First-principles data

We ran PBEsol on the (100) surface of Li2GeF6 (P42/mnm) (9.2 Å film) and found that its electron affinity is 4.8 eV.